Computed values

Crystal	System	Theory	Remark	Result
reaction SiClCH₃* → CH₃* + SiCl* on Ru/Si-terminated CsCl-type RuSi(110)	-	RPBE//rev-vdW-DF2	-	Ea from the adsorbed reactant 1.19 eV
*SiCl₂N(CH₃)₂ decomposition to *N(CH₃)₂ + *SiCl₂ over the Si-terminated (021) facet of ZrSi₂ (lattice constants c < a < b)	-	r2SCAN+rVV10//rev-vdW-DF2	the same calculation in rev-vdW-DF2 missed its lab check	Ea from the adsorbed reactant 0.74 eV
reaction acac* → CH₃C(O)CHC(CH₂)O* + H* on Co/Si-terminated CoSi(100)	acac: acetylacetonate	RPBE//rev-vdW-DF2	-	Ea from the adsorbed reactant 0.69 eV
reaction Ti(N(CH3)2)3(Cp)* → Ti(cyclo[CCHCHCHCH])(N(CH3)2)3* + H* on Si-terminated TiSi(210) (axes b < c < a)	-	RPBE//rev-vdW-DF2	the barrier may be too low, as DFT didn't follow the whole path; the reactant is unbound in this method, so this means little	Ea from the adsorbed reactant 1.29 eV
*BHCl₂ → *BHCl + *Cl over Ir(111)	-	r2SCAN+rVV10//rev-vdW-DF2	the same calculation in rev-vdW-DF2 missed its lab check	Ea from the adsorbed reactant 0.09 eV; apparent activation barrier, referenced to the gas-phase reactant -1.52 eV
reaction Co(Me-amd)2* → Co(CH3NC(CH3)NCH2)(Me-amd)* + H* on Al/Co-terminated CoAl(110)	Me-amd: N,N'-dimethylacetamidinate	optB88-vdW//rev-vdW-DF2	the same calculation in rev-vdW-DF2 missed its lab check	Ea from the adsorbed reactant 0.66 eV; apparent activation barrier, referenced to the gas-phase reactant -2.94 eV
the reaction BH2OH* → BH2* + OH* on Mo(110)	-	RPBE//rev-vdW-DF2	-	Ea from the adsorbed reactant 0.77 eV; apparent activation barrier, referenced to the gas-phase reactant -0.70 eV
elementary step SiH₃* + * → SiH₂* + H* on Mo₅Si₃(110) with Si termination	-	optB88-vdW//rev-vdW-DF2	the same calculation in rev-vdW-DF2 missed its lab check	Ea from the adsorbed reactant 0.64 eV
the reaction Mo((CH3)3CN)2(CH3NCH2)(N(CH3)2)* → Mo((CH3)3CN)2(N(CH3)2)* + CH3NCH2* on Si-terminated Mo3Si(110)	-	RPBE//rev-vdW-DF2	the barrier may be too low, as DFT didn't follow the whole path	Ea from the adsorbed reactant 0.30 eV
fragmentation Ta(HBr)(NH)Br₂(a) → Ta(NH)Br₂(a) + HBr(a) on (10-11)-oriented ε-TaN with nitrogen termination	-	optB88-vdW//rev-vdW-DF2	the same calculation in rev-vdW-DF2 missed its lab check	Ea from the adsorbed reactant 0.38 eV
the reaction Ru(EtCp)(dmpd)* → Ru(cyclo[C(CHCH3)CHCHCHCH])(dmpd)* + H* on Ru(0001) precovered with 1.3 dmpd per nm²	1.59 nm² cell, dmpd: 2,4-dimethylpentadienyl	r2SCAN+rVV10//rev-vdW-DF2	the same calculation in rev-vdW-DF2 missed its lab check on clean surfaces' barriers	Ea from the adsorbed reactant 0.50 eV
cyclo[C(CH₂CH₃)(SiCl)CHCHCHCH](ads) → cyclo[C(CH₂CH₃)(Si)CHCHCHCH](ads) + Cl(ads) over Si-terminated CoSi₂ (111)	-	RPBE//rev-vdW-DF2	the saddle has no imaginary mode on a rigid slab; a lower path, on which other bonds change too, may exist; the barrier may be too low, as DFT didn't follow the whole path	Ea from the adsorbed reactant 0.97 eV
*CH₃CH₂C(O)CHCHCHCH → *CH₃CHC(O)CHCHCHCH + *H over Rh(111)	-	rev-vdW-DF2	this method missed its lab check	Ea from the adsorbed reactant 0.34 eV
*CH₃NHC → *CH₃NC + *H over Co(0001)	-	optB88-vdW//rev-vdW-DF2	the same calculation in rev-vdW-DF2 missed its lab check	Ea from the adsorbed reactant 1.21 eV
the reaction CNH2* → NH2* + C* on Al-terminated γ-TiAl(110)	-	optB88-vdW//rev-vdW-DF2	the same calculation in rev-vdW-DF2 missed its lab check	Ea from the adsorbed reactant 0.60 eV
the reaction CH2NH2* → CHNH2* + H* on Al/Rh-terminated RhAl(110)	-	rev-vdW-DF2	this method missed its lab check	Ea from the adsorbed reactant 0.60 eV